Calculations on H3O⁺-assisted hydrolysis of Ti(OH)3–OTi(OH)3 (a cluster mimicking TiO2) at the Ti–O bond in water (2 further explicit waters, etchant at 1 mol/L, hydrolysis) with LC-ωPBE-D3(BJ)/SMD//B3LYP-D4 (remark: this method missed its lab check; the change with temperature is unreliable; the metal has fewer neighbors than in many solids, so may react far more easily than its film; the metal may hold too few waters; ωB97M-V's barriers on metals are below measured ones; forms with a further bridge, which can be much lower, were left out) yield a log10 of the Eyring rate per bond in s⁻¹ (80 °C, 1 mol/L of etchant) of 7.8 and a log10 of the Eyring rate per bond in s⁻¹ (160 °C, 1 mol/L of etchant) of 8.5.